At the rev-vdW-DF2 level, the band of the antisymmetric Si-O stretch of O bonded to two Si (the lower in wavenumber of 2 such; 3 modes per cell) on silylated α-cristobalite SiO$_2$(101) (OSiMe3 coverage 2.4 nm⁻², OH coverage 2.4 nm⁻²) (1.6 nm² per periodic cell) (remark: not checked against measurements; one of several forms of this termination) shows an absolute IR intensity A per cell (E-field perpendicular to the surface) of 430 km/mol.
At the r²SCAN+rVV10 level, the reaction Al(NMe2)2* + F* + HNMe2(g) → Al(NMe2)3* + HF(g) at a top Al atom (originally bonded to 3 F and 3 O) on fluorinated α-Al2O3(0001), with 10.2 F per nm² (in a rebuilt form of the surface, 1.37 nm² cell) (remark: not checked against measurements; a state may be metastable; the starting site has a lower form; the surface has many rebuilt forms, and lower ones may exist) shows a reaction energy of the ligand uptake step of 1.38 eV.
At the r²SCAN ΔSCF on r²SCAN+rVV10 geometries level, a Hf atom (in Cl2H3HfN2; bonded to 2 N and 2 Cl, and to 4 N of the surface) of the adsorbed product of the step N-HfCl3* + N2H4 → N-HfCl2(NHNH2)* + HCl (earlier: HfCl4 binds at N-H and loses Cl as HCl) on β-Si3N4(0001) with 6.0 NH2 and 6.0 NH per nm² (coverage 0.67 per nm²) (remark: not checked against measurements; the product may have lower forms; less sure for a transition metal in a compound) shows a ΔBE(Hf 4f7/2) vs. gas-phase HfCl$_4$ (reference Hf bonded to 4 Cl) of -4.27 eV, an initial-state part of BE(Hf 4f7/2) − BE(4f7/2 of Hf bonded to 4 Cl in HfCl$_4$ gas) of -2.89 eV and an electronic relaxation part of the hafnium 4f7/2 XPS shift, referenced to Hf attached to 4 Cl in HfCl$_4$ vapour of -1.38 eV.
At the r²SCAN with semicore states level, an O atom (bonded to 2 In and 2 Ga at 1.95 to 2.42 Å) in a-InGaZnO (In:Ga:Zn = 2:2:1) (defect-free quenched configuration #5) (remark: such values missed their lab check; a learned potential made the glass) shows a ¹⁷O quadrupolar coupling constant C_Q of -2.05 MHz.
At the B2GP-PLYP-D3(BJ)//ωB97X-D3(BJ) level, gas-phase PH$_3$⁺ formation via e⁻ + InCl$_2$(PH$_3$) → InCl$_2$ + PH$_3$⁺ + 2e⁻ (remark: not checked against measurements) shows a thermodynamic threshold (T = 0 K) of 10.17 eV.
At the PBE0-D3(BJ)//ωB97X-D3(BJ) level, gaseous RuF6 (name: ruthenium hexafluoride) (remark: not checked against measurements) shows a vertical first electron affinity of 6.32 eV, an electron affinity (adiabatic) of 6.66 eV and an anion vertical detachment energy of 6.88 eV.
According to ωB97M-V/C-PCM//B3LYP-D4, the aqueous cleavage of the Sn-O bond of Sn(OH)3-OIn(OH)2(H2O) (a cluster model of an oxide of In, Ga, Zn or Sn, such as IGZO or ITO) by water (3 extra explicit H2O, pure water, hydrolysis reaction) (remark: this method missed its lab check; the metal has fewer neighbors than in many solids, so may react far more easily than its film; the metal may hold too few waters; ωB97M-V's barriers on metals are below measured ones; forms with a further bridge, which can be much lower, were left out) has a Gibbs free energy barrier at 25 °C (largest rise from the reactants or any preceding minimum) of 57.3 kJ mol⁻¹ and a log10 of the Eyring rate constant per bond (s⁻¹) in pure water at 25 °C of 2.8.
At the HSE06 level, the Ca$_{\mathrm{Y}}$ defect in cubic Y$_2$O$_3$ (Ia$\bar{3}$) (Wyckoff 8a site, 6-fold coordinated by O, mean neighbour distance 2.28 Å) (remark: a charge may not be stable; a lower state may be missing; the carriers may be the host's own; the host's gap may be too narrow; not checked against measurements) shows a charge-state transition level (+/2+) referenced to the VBM of 0.19 eV and a charge-state transition level (+/2+) under the CBM of 5.46 eV.
According to B2GP-PLYP-D3(BJ)//ωB97X-D3(BJ), the gas-phase dissociation CBr2I → CBr2 + I (remark: not checked against measurements) has a D_0 of 1.82 eV.
At the rev-vdW-DF2 level, the reaction cyclo[C(CHCH$_2$)CHCHCHCH]* → cyclo[C(CHCH)CHCHCHCH]* + H* on Al-terminated RuAl(100) shows a d$_{TS}$(C-H), breaking bond of 1.59 Å, a ν$_{imag}$ of the transition state (magnitude, slab frozen) of 542 cm-1, a net QTAIM charge on the adsorbate in the transition state of -2.14 e and a change in forward activation energy on including zero-point energy of -0.17 eV.
According to PBE0-D3(BJ)//ωB97X-D3(BJ), the gas-phase reaction Si(CH3)3(N(CH3)2) + SiCl(OSiH3)3 → SiCl(CH3)3 + Si(OSiH3)3(N(CH3)2) (second reactant: a molecular model of a chloride; surface modeled: silica) (remark: not checked against measurements) has a Δ$_r$H(298 K) of -31.8 kJ mol⁻¹.
According to HSE06, O vacancy near the amorphous HfO$_2$/amorphous Al$_2$O$_3$ interface (distance to interface 2 = 4.2 Å, in a-Al$_2$O$_3$, Al coordination number 3) (remark: one site in one model) has an integrated spin density in charge state +1 of 1 μB, a R$_{min}$(Al-Al) across the vacancy (charge +1) of 2.74 Å and a largest atomic Hirshfeld spin population, on Al, charge state +1 of 0.25 μB.
At the optB88-vdW//rev-vdW-DF2 level, N$_2$H$_4$(ads) on Ir(211) (remark: the same calculation in rev-vdW-DF2 missed its lab check on binding energies) shows a G$_{ads}$ (harmonic), 10 Pa, 200 °C of -0.72 eV, a G$_{ads}$ (harmonic), 10 Pa, 300 °C of -0.46 eV and a G$_{ads}$ (harmonic), 10 Pa, 400 °C of -0.21 eV.
At the r2SCAN level, an O atom (bonded to 3 In; 3.57 Å from the defect) at interstitial H (charge +1; as a hydroxyl; nearest metals In at 2.5 Å, In at 2.5 Å, In at 2.6 Å, In at 2.7 Å and In at 2.8 Å) in amorphous In$_2$O$_3$ (remark: such values missed their lab check; a learned potential made the glass) shows a ¹⁷O quadrupolar coupling constant C_Q of 4.75 MHz and a η (EFG) of 0.49.
According to r²SCAN-D4//PBE0-D3(BJ), the gas-phase reaction Cu(Me-amd)2 + H2O → Cu(OH)(Me-amd) + HMe-amd (Me-amd: N,N'-dimethylacetamidinato) (remark: not checked against measurements; the saddle lies below the separated products; the reactants first form a complex; the barrier from the reactants' complex may be much higher) has a one-step enthalpic barrier at 298 K, measured from the isolated reactants of -13.2 kJ mol⁻¹.
According to r²SCAN-D4//ωB97X-D3(BJ), the gas-phase dissociative ionization e⁻ + Zr(OMe)4(OH2) → Zr(OMe)4 + H2O⁺ + 2 e⁻ (remark: not checked against measurements) has a thermodynamic threshold (T = 0 K) of 12.78 eV.
At the rev-vdW-DF2 level, Mo(NH3)Cp adsorbed on Mo/N-terminated β-Mo2N(001) shows a nearest-neighbor distance from adsorbate Mo to surface Mo of 2.66 Å, a d$_{min}$(C–Mo), adsorbate C to surface Mo of 2.39 Å, a d$_{min}$(H–Mo), adsorbate H to surface Mo of 2.10 Å, a longest Mo–C bond in the adsorbed species of 2.38 Å, a max. C-C bond length (adsorbate) of 1.45 Å and a Mo–N bond distance in the adsorbate of 2.29 Å.
At the HSE06 level, polar orthorhombic (Pca21) ZrO2 with La on 6.25% of the cation sites, compensating vacancies on 1.56% of the O sites and uncompensated vacancies on 1.56% of the O sites (stress-free, one quasi-random Zr30La2O62 cell, single domain, axis 1 the long one and 3 along the polarization as counted from fluorite) (remark: not checked against measurements) shows an elastic tensor component C$_{11}$ of 314 GPa, an elastic tensor component C$_{22}$ of 364 GPa, an elastic tensor component C$_{33}$ of 361 GPa, an elastic tensor component C$_{23}$ of 120 GPa, an elastic tensor component C$_{13}$ of 93 GPa and an elastic tensor component C$_{12}$ of 121 GPa.
At the DD-PBE0 level, V_OH defect (one H inside an O vacancy) in a-In-Ga-Zn-O with In:Ga:Zn = 5:1:6 (remark: a learned potential made the glass; not checked against measurements; leaves out levels buried in the valence band; some of its traps are shallow in r2SCAN, and may ionise in a larger cell) shows a σ$_{sites}$ of the occupied KS defect level, charge -1 of 0.29 eV.
At the B2GP-PLYP-D3(BJ)//ωB97X-D3(BJ) level, the gas-phase dissociative electron attachment e⁻ + SiH(OEt) → SiH + OEt⁻ (remark: not checked against measurements) shows a thermodynamic threshold (T = 0 K) of 3.03 eV.
At the r2SCAN level, substitutional aluminum on the hafnium site in a monoclinic HfO$_2$(010) capacitor with two W(110) electrodes and 5.6 extra oxygen atoms per square nanometer (in m-HfO$_2$, 3.0 Å from the outermost atomic plane of the electrode at interface 1, coordinated by 6 O, 9.4×10¹³ cm⁻²) (remark: one site in one model) shows a change in the electrode's Bader electron count caused by the defect of -0.41, a shortest interatomic distance from the Al atom to a bonded neighbor, O of 1.89 Å and a Bader partial charge of Al of 2.60 e.
According to r2SCAN, an O atom (bonded to 3 In and 1 Zn; 2.74 Å from the defect) at an O vacancy (charge 0; the missing O was bonded to 2 In and 1 Zn; nearest metals In at 1.7 Å, Zn at 1.7 Å, In at 1.8 Å, Zn at 3.4 Å and Zn at 3.5 Å) in amorphous In-Zn oxide (In:Zn = 1:1) (remark: such values missed their lab check; a learned potential made the glass) has a ¹⁷O quadrupolar coupling constant C_Q of 4.49 MHz and a η (EFG) of 0.33.
According to PBEsol, the band of the O-H stretch of OH bonded to Ge (4 modes per cell) at the reacting site before the step O-H* + HfCl4 → O-HfCl3* + HCl on Ge(100)-(2×1), with one OH and one H on each dimer, and every OH on the same side of the row (1.3 nm² cell) (remark: not checked against measurements; rough, from few k-points) has an infrared intensity per cell, sum of the two in-plane polarizations of 170 km/mol.
At the rev-vdW-DF2 level, the reaction SiH2Cl2* → SiH2Cl* + Cl* on Si-terminated C54-TiSi2(111) precovered with 3.7 N(CH3)2 per nm² (1.36 nm² cell) (remark: not checked against measurements; an adsorbed state may be short-lived; it may split as it lands; the layer rearranges into a higher form than its reference, and a lower one may exist) shows a ΔE$_{rxn}$ (species adsorbed separately) of 0.02 eV.
According to PBEsol on rescaled r²SCAN geometries, the substitutional-interstitial Ti-O pair (Ti on the Al site) in Al (Fm$\bar{3}$m) (supercell of 108 sites, pair distance 2.04 Å, 3 shared host neighbours, O with 3 neighbouring Al) (remark: not checked against measurements; takes r2SCAN's k-mesh correction, which is too large for this functional; the interaction reaches far, so further shells and periodic images may matter) has a binding energy (positive for attraction) of -0.141 eV.
At the r2SCAN level, the Σ61 (11 1 0)[001] symmetric tilt grain boundary in bcc Mo shows a minimum Mo-Mo distance of 2.55 Å.
At the harmonic transition-state theory on RPBE//rev-vdW-DF2 level, dissociation of adsorbed Si$_3$H$_8$ into adsorbed SiH$_3$SiHSiH$_3$ and an adsorbed H atom on Si-terminated PtSi(011) (axes b < a < c) (remark: the reactant is unbound in this method, so this means little) shows a base-10 logarithm of the forward reaction rate constant in s⁻¹ at 200 °C of 10.9, a base-10 logarithm of the forward reaction rate constant in s⁻¹ at 300 °C of 11.1 and a base-10 logarithm of the forward reaction rate constant in s⁻¹ at 400 °C of 11.3.
According to PBEsol ΔSCF on HSE06 geometries, an O atom (bonded to 2 Si at 1.62 to 1.66 Å with an angle of 135°; 0.2 Å into the amorphous SiO2 from the interface) in a stack of nitrided SiO2 on Si0.75Ge0.25(110) strained to Si (remark: atoms' shifts narrowly missed their lab check; one small model of the interface) has an O 1s chemical shift from the average binding energy in the bulk-like region of the amorphous SiO$_2$ of -1.01 eV, an O 1s XPS shift (initial-state part, referenced to the average peak position inside the amorphous SiO$_2$ film) of 0.11 eV and an electronic relaxation contribution to the O 1s BE shift from the average over interior oxygen atoms of the amorphous SiO$_2$ of -1.12 eV.
According to r2SCAN, an O atom (bonded to 3 Ga; 3.52 Å from the defect) (the lower in coupling of 2 such) at an O vacancy (charge +2; the missing O was bonded to 3 Ga; nearest metals Ga at 1.9 Å, Ga at 2.0 Å, Ga at 2.1 Å, Ga at 2.7 Å and Ga at 2.9 Å) in amorphous Ga2O3 (remark: such values missed their lab check; a learned potential made the glass) has a ¹⁷O quadrupolar coupling constant C_Q of 4.22 MHz and a η (EFG) of 0.29.
At the r²SCAN+rVV10 level, the polar Pca2₁ phase of Hf$_{0.5}$Zr$_{0.5}$O$_2$ with 6.25 cat.% Y and compensating vacancies on 1.56% of O sites (uniform switching through the tetragonal structure, (111) film, ε$_{biax}$ = +1%, one quasirandom Hf$_{15}$Zr$_{15}$Y$_2$O$_{63}$ cell) shows a volume per cation site at the transition state of 34.04 Å^3 and a theoretical E$_{gap}$ (at the transition state) of 4.19 eV.
At the rev-vdW-DF2 level, Ge_Si in Mo$_3$Si(110) (Si termination, depth 3.2 Å) (remark: this method missed its lab check on pure metals) shows an E$_{sub}$ (Ge replacing Si, solid Ge and Si as references) of 0.64 eV.
At the rev-vdW-DF2 level, an ordered monolayer of the carboxylic acid C11H5F17O2 (R-COOH → RCOO* + ½ H2, R = 1H,1H,2H,2H-perfluorodecyl) on bare Cu(100) substrate (2.63 molecules per square nanometre, with 1 in the computational cell) (remark: not checked against measurements) shows a per-molecule reaction energy ΔE$_r$ (from the uncoated surface and gaseous reactant, ΔE$_r$ < 0 favorable) of -1.54 eV, a reaction energy per unit area relative to the uncoated surface and gas-phase molecules (negative = favorable) of -4.1 eV/nm² and a bare-substrate work function of 4.81 eV.